Crystal & System & Method & Remark & Average Born effective charge of Ti along the a axis [e] & Average Born effective charge of Ti along the b axis [e] & Mean cc component of the Born effective charge tensor of Ti [e] & Average Born effective charge of O along the a axis [e] & Average Born effective charge of O along the b axis [e] & Mean cc component of the Born effective charge tensor of O [e] \\
\hline
(111) superlattice composed of the perovskites CaTiO$_{3}$ and CaHfO$_{3}$ & 1/1 cation-layer stacking, stress-free, P21/c symmetry, a$_{pc}$ ≤ b$_{pc}$ ≤ c$_{pc}$ & PBEsol on r2SCAN+rVV10 geometries & not checked against measurements & 6.23 & 6.28 & 6.28 & -2.86 & -2.89 & -2.89 \\